Computed values

Q: What does DFT-PBEsol give for the (001) surface of Ni3Al4 (C2/m) (9.1 Å film) (remark: doubtful: it includes the strain energy of another functional's geometry)?
A: The surface energy is 1.62 J/m².

Task: estimate the DFT (LDA) result for the (11-20) surface of InBP2 (R3m) (7.4 Å film) (remark: doubtful: it includes the strain energy of another functional's geometry).
Answer: surface energy 0.39 J/m²

Q: What does WC give for TaTiSi4(110) (F222) (8.3 Å thick) (remark: doubtful: it includes the strain energy of another functional's geometry)?
A: The surface energy is 2.73 J/m².

Task: estimate the PET-OMat-S (machine-learned potential) result for the (110) surface of AgNiCuAl (P4mm) (6.2 Å film).
Answer: surface energy 1.29 J/m²